Calculated properties

Q: What does ωB97X-D3(BJ) give for an intermediate of the gas-phase reaction Hf(N(CH3)2)4 + Si(NH2)4 → Hf(N(CH3)2)3(NH2) + Si(NH2)3(N(CH3)2) (singlet, with both the old and the new bonds; second reactant: a molecular model of an amino group; surface modeled: silicon nitride)?
A: The interatomic distance R(Hf-N) for the bond cleaved during the reaction is 2.33 angstrom, the Hf–N Mayer BO (bond cleaved in the reaction) is 0.46, the interatomic distance R(Si-N) for the bond cleaved during the reaction is 1.80 angstrom, the Si–N Mayer BO (bond cleaved in the reaction) is 0.99, the r(Hf–N) for the bond made in the reaction is 2.41 angstrom and the MBO(Hf–N) for the bond formed during the reaction is 0.39.

Task: estimate the ωB97X-D3(BJ) result for the vapor-phase conversion of HfI4 to Hf(CH3N(CH3)NH)I3 by protonolysis with (CH3)2NNH2 (byproduct HI).
Answer: length of the newly formed Hf–N bond in the first product 1.99 angstrom, Mayer bond order (MBO) of the newly formed Hf–N bond in the first product 1.45, Hirshfeld charge of Hf in the first product 0.46 e, distance between the newly bonded H and I atoms in the second product 1.61 angstrom and MBO(H–I) for the new bond in the second product 0.99

Task: estimate the ωB97X-D3(BJ) result for the transition state of the gas-phase ligand exchange Hf(N(CH3)2)4 + SiH(CH3)3 → HfH(N(CH3)2)3 + Si(CH3)3(N(CH3)2) (on the singlet surface).
Answer: Hf···N separation in the bond undergoing cleavage 2.24 angstrom, MBO of the breaking Hf–N bond 0.53, Si···H separation in the bond undergoing cleavage 1.62 angstrom, MBO of the breaking Si–H bond 0.57, forming Hf–H bond length 2.08 angstrom and Mayer bond order of the forming Hf-H bond 0.34